Al₂Fe₃La in Cmmm, orthorhombic / r2SCAN meta-GGA / net magnetic moment μ 1.2 μB/atom
FeGa₇Pt₈Sn₈ in F4̄3m, cubic / r2SCAN meta-GGA (remark: the magnetic order is undecided) / net magnetic moment μ 0.0 μB/atom
Zn2InPN4 in Pmn21 / r2SCAN+rVV10 / net magnetic moment μ 0.0 μB/atom
ZrIrGe in Pnma / r2SCAN meta-GGA / net magnetic moment μ 0.0 μB/atom
CdGeO₆Te in P312, trigonal / r2SCAN+rVV10 / net magnetic moment μ 0.0 μB/atom
Ni₁₅O₁₆ in R3̄m, rhombohedral / r2SCAN meta-GGA (remark: the magnetic order is undecided) / net magnetic moment μ 0.0 μB/atom
Be₂MgSe₃ in Cmc2₁, orthorhombic / r2SCAN meta-GGA / net magnetic moment μ 0.0 μB/atom
MnB11S12O54 in P1 / r2SCAN+rVV10 (remark: the magnetic order is undecided) / net magnetic moment μ 0.1 μB/atom
OTi₃ in P312, trigonal / r2SCAN meta-GGA / net magnetic moment μ 0.0 μB/atom
BeGe₂N₄Zn in Pc, monoclinic / HSE06 hybrid DFT / net magnetic moment μ 0.0 μB/atom
LiInCr4S8 in F-43m / r2SCAN+U / net magnetic moment μ 0.9 μB/atom
TiMnBe4 in F-43m / r2SCAN meta-GGA / net magnetic moment μ 0.2 μB/atom